r²SCAN run on Cu3NbTe2Se2 [Cmm2] finished: shear modulus G = 24 GPa, Young's modulus = 60 GPa